When CdZnOS (#9) is calculated with HSE, the avg. distance from Cd to its 2 NNs is 2.222 Å and the avg. distance from Zn to its 2 NNs is 1.989 Å.